Simulation summary

Calculations on one impact of a neutral 25 eV He atom on adsorbate-free W(100) (incident along the normal, on a line that passes 1.18 Å from W at the top and 1.37 Å from W 1.5 Å below the top, slab at 0 K, at the moment of the greatest force on the projectile) with r2SCAN+rVV10 on r2SCAN geometries (remark: not checked against measurements; one trajectory, not a mean) yield a P.E. w.r.t. the resting slab and a non-interacting projectile of 20.06 eV.

Calculations on one impact of a neutral 6.8 eV Xe atom on adsorbate-free Pt(111) (incident at 30° from the normal, on a line that passes 1.76 Å from Pt at the top and 1.02 Å from Pt at the top, slab at 0 K, at the moment of the greatest force on the projectile) with RPBE on r2SCAN geometries (remark: not checked against measurements; one trajectory, not a mean) yield a P.E. w.r.t. the resting slab and a non-interacting projectile of 3.33 eV.

With r²SCAN, we obtain for one impact of a neutral 5 eV Cl atom on bare Si(100), with buckled dimers (p(2×2)) (incident along the normal, aimed at a point 0.1 Å from the highest Si atom, on a line that passes 0.10 Å from Si at the top and 1.82 Å from Si 1.4 Å below the top, slab at 0 K, at the moment of the greatest force on the projectile) (remark: not checked against measurements; one trajectory, not a mean) a P.E. w.r.t. the resting slab and a non-interacting projectile of 0.25 eV.

Calculations on one impact of a neutral 50 eV Ar atom on m-HfO$_{2}$($\bar{1}$11) fluorinated to 18.3 F atoms/nm² (incident along the normal, aimed at a point 0.1 Å from the middle of the widest gap between the top atoms, on a line that passes 1.73 Å from F 1.0 Å above the top and 1.85 Å from F 0.3 Å above the top, slab at 0 K, at the moment of the greatest force on the projectile) with PBEsol on r2SCAN geometries (remark: not checked against measurements; one trajectory, not a mean) yield a P.E. w.r.t. the resting slab and a non-interacting projectile of 35.15 eV.